Simulation summary

crystal, symmetry, system, theory, remark, enthalpy of formation [eV per atom], experimental value
FeNiZnSn intermetallic, No. 99, -, MACE-MPA-0 (machine-learned potential), doubtful: it relaxed to a cell whose proportions differ from the given one's by over 8%, 0.07, -
La6In8GaGe (lanthanum indium gallium germanide), No. 87, -, optB88-vdW, -, -0.59, -
CdHgZnSe3 (cadmium mercury zinc selenide), No. 156, -, PET-MAD-S 1.6 (machine-learned potential), -, -0.61, -
Sc4InN5 (scandium indium nitride), No. 71, -, SevenNet-0+D3(BJ) (machine-learned potential), -, -1.68, -
As3P, No. 8, -, LDA, doubtful: it includes the strain energy of another functional's geometry, 0.07, -
Al8Te2Se3S3, P3m1, -, PBE+D3(BJ), -, -0.62, -
TiSiC2, No. 156, -, revPBE, doubtful: it includes the strain energy of another functional's geometry, -0.15, -
Bi4S3Te3, C2/m, "sheet, 1 layer", PET-MAD-S 1.6+D3(BJ) (machine-learned potential), -, -0.31, -
Ti2TaNiPd2Ge3, Amm2, -, LDA, doubtful: it includes the strain energy of another functional's geometry, -0.65, -
In4AlGaAs6, Cm, -, r2SCAN+D3(BJ)-ATM, -, -0.42, -
In3GaTe4 (indium gallium telluride), No. 63, -, PET-MAD-S 1.6 (machine-learned potential), -, -0.39, -
Zr2NbC3 (zirconium niobium carbide), No. 71, -, GGA-PBEsol, doubtful: it includes the strain energy of another functional's geometry, -0.84, -
Ti4PdPt3Sn4 intermetallic, No. 215, -, r²SCAN, -, -0.87, -
α-SnO, P4/nmm, -, PBE+D3(BJ), -, -1.34, "formation enthalpy = -68.4 kcal/mol, or -1.48 eV/atom (single crystal, 298 K)"
RuIrO4, Cmmm, -, SevenNet-0 (machine-learned potential), -, -0.92, -
tetragonal dimanganese arsenide, -, -, GGA-PBE, doubtful, -0.13, -